PBE0@PBE predicts that GaAl3PAs3 in Cm (+1.6% uniaxial strain along [010]) has a theoretical direct gap Eg,dir of 2.695 eV.